DFT results

A neutral V_{Y} center in YNiBi (space group I-4m2) (biaxially strained by +2% in the (001) plane, cell of 24 atoms) was studied in GGA-PBEsol, where its theoretical E_gap (HOMO-LUMO) equals 0.000 eV.

A neutral Ga_{i} center in Ga3Al3As4Sb2 (space group Pmm2) (supercell size: 24 atoms, reference: pure elements) was studied in PET-OMat-S (machine-learned potential), where its formation enthalpy equals 1.7 eV.

A Co_{Nb} center in rhombohedral potassium niobium oxide (on 1 of 7 sublattice sites) was studied in r2SCAN+rVV10, where its total magnetization of the cell equals 4 μB and its largest local spin magnetic moment μ_spin equals 2.545 μB.

Within r2SCAN+SOC, the TaW5 (110) surface (space group C2/m) (9.0 Å thick film) is found to have a density of states within about 0.2 eV of the Fermi energy of 0.686 states/eV per atom.